* TiHfSSe₃ (C2/m): r2SCAN+D3(BJ)-ATM (remark: doubtful: the gap is so narrow that the bands may be crossed or inverted) theoretical band gap 0.12 eV